Calculated properties

| formula | symmetry | system | theory | result |
|---|---|---|---|---|
| Zn7ReO8(O2)4 | No. 1 | - | DFT-r2SCAN | density ρ 5.08 g/cc; energy above the convex hull of competing phases 265 meV atom⁻¹; cohesive energy (E_coh) 3.67 eV/atom |
| hatchite (TlAgPbAs2S5) | - | - | DFT-r2SCAN | enthalpy of formation -0.35 eV/atom |
| Sc16Mg16Al32F | No. 69 | spin polarisation off | DFT-r2SCAN | enthalpy of formation -0.40 eV/atom |
| MgNiIn | Fddd | - | DFT-r2SCAN | rigidity modulus 38 GPa; modulus of elasticity 99 GPa |